Q: What does DFT-r2SCAN give for NaGdPd6O8 [Pm-3]?
A: The formation enthalpy is -1.26 eV atom⁻¹.